Simulation summary

## intermetallic CrPd₂Pt₈ (C2/m)
r2SCAN meta-GGA results
D(E_F): 1.32 per eV per atom

## CsCl-type RhBe
r2SCAN meta-GGA results
D(E_F): 0.62 per eV per atom